{"compound": "disordered RuO2 adlayer on Ru(0001) with surface OH coverage of 3.8 per nm² (model of native RuOx on Ru)", "system": "reaction C2H3O2* → CH3* + CO2 at a full inhibitor layer of acetic acid (bound by AcOH + OH* → C2H3O2* + H2O; 3.8 per nm²), 1.57 nm² cell", "method": "r2SCAN+rVV10", "remark": "a structure isn't fully relaxed; its electronic state is in doubt; one patch of a glass that a learned potential made", "transition-state distance of the cleaved C-C bond [angstrom]": 2.15, "O-Ru interatomic distance at the TS geometry (shorter of two bonds broken in the reaction) [angstrom]": 2.09, "longer of the two scissile O–Ru bond lengths in the TS geometry [angstrom]": 3.59, "minimum possible magnitude of the transition state's imaginary frequency [1/cm]": 444, "ΔZPE‡ [eV]": -0.08}